First-principles data

When Ca3SbVO7 (I4mm) is calculated with PBE, the ΔEf is -2.39 eV atom⁻¹. We ran PET-OMat-S (machine-learned potential) on hexagonal Ag1 Co6 Ni1 (P-6m2, No. 187) and found that its ΔEf is 0.18 eV atom⁻¹. When rhombohedral S8 Sn3 Ti1 (R-3m, No. 166) is calculated with PBEsol, the ΔEf is -0.61 eV atom⁻¹. When tetragonal As1 Ba1 Mg1 (I4/mmm, No. 139) is calculated with SevenNet-l3i5 (machine-learned potential), the ΔEf is -0.42 eV atom⁻¹. We ran PBEsol on monoclinic K2 La1 Sc1 Te4 (C2/m, No. 12) and found that its ΔEf is -1.32 eV atom⁻¹. When VGe2Bi (R3m) is calculated with PBEsol (remark: doubtful: it includes the strain energy of another functional's geometry), the ΔEf is 0.28 eV atom⁻¹. When orthorhombic Ba1 O1 S1 Zn1 (Cmcm, No. 63) is calculated with r2SCAN, the ΔEf is -2.06 eV atom⁻¹. When cubic Nb1 P1 (Fm-3m, No. 225) is calculated with PBE, the ΔEf is -0.64 eV atom⁻¹. When Rh2CdGe3 (Fmm2) is calculated with PBE, the ΔEf is -0.23 eV atom⁻¹. When hexagonal I2 P2 Ru1 W1 (P-6m2, No. 187) is calculated with PBE (remark: doubtful: it includes the strain energy of another functional's geometry), the ΔEf is 0.37 eV atom⁻¹. When WReTe4 (P-6m2) is calculated with rev-vdW-DF2, the ΔEf is 0.09 eV atom⁻¹. We ran vdW-DF2 on hexagonal Hg1 Se2 Zn1 (P6_3mc, No. 186) and found that its ΔEf is -0.45 eV atom⁻¹. When trigonal Cd2 Hg1 Te6 Zn3 (P3m1, No. 156) is calculated with PBEsol, the ΔEf is -0.32 eV atom⁻¹. We ran LDA on orthorhombic S1 Se1 Sn1 (I2_12_12_1, No. 24) (remark: doubtful: it relaxed to a cell whose proportions differ from the given one's by over 8%) and found that its ΔEf is -0.30 eV atom⁻¹. We ran PBE+D3(BJ) on monoclinic Bi1 Sb1 Te3 (Cm, No. 8) and found that its ΔEf is -0.12 eV atom⁻¹. We ran WC on orthorhombic C5 Ta3 V1 W1 (Imm2, No. 44) (remark: doubtful: it includes the strain energy of another functional's geometry) and found that its ΔEf is -0.45 eV atom⁻¹. When HfPtTe4 (P2/m) is calculated with LDA (remark: doubtful: it includes the strain energy of another functional's geometry), the ΔEf is -0.48 eV atom⁻¹. When La2NiZnSb4 (P-4m2) is calculated with PET-OMat-S (machine-learned potential), the ΔEf is -0.72 eV atom⁻¹. When tetragonal Br1 N1 Pt2 (P-4m2, No. 115) is calculated with PBEsol, the ΔEf is 0.41 eV atom⁻¹. We ran PBEsol on monoclinic Cd3 Hg1 Se4 (Pm, No. 6) and found that its ΔEf is -0.47 eV atom⁻¹. We ran PBEsol on monoclinic As1 Ga6 P3 Sb2 (Pm, No. 6) and found that its ΔEf is -0.24 eV atom⁻¹. We ran MACE-MPA-0 (machine-learned potential) on rhombohedral Cu3 Rh1 (R-3m, No. 166) and found that its ΔEf is 0.04 eV atom⁻¹. We ran PBE on V3Pd5Pb2 (R-3m) and found that its ΔEf is -0.01 eV atom⁻¹. When orthorhombic Ir1 Ni1 Pt1 Ru1 (Pmmm, No. 47) is calculated with PBE, the ΔEf is 0.09 eV atom⁻¹.